{"formula": "methyl alcohol adsorbed on an uncovered tungsten (110) surface", "case": "molecularly adsorbed at 0.88 per nm²", "xc": "vdW-DF2", "shortest bond length between an O atom of the adsorbate and an W atom of the surface [Å]": 2.34}
{"formula": "EtOH adsorbed on bare monoclinic WO3(001)", "case": "coverage 0.92 per nm², intact", "xc": "r²SCAN+rVV10", "shortest bond length between an O atom of the adsorbate and an W atom of the surface [Å]": 2.25, "H-bond distance (shortest), adsorbate O-H donor, H···O acceptor [Å]": 1.90, "largest-magnitude change in C-O bond length on adsorption (signed) [Å]": 0.028, "largest-magnitude change in O-H bond length on adsorption (signed) [Å]": 0.014, "largest-magnitude change in C-H bond length on adsorption (signed) [Å]": -0.010}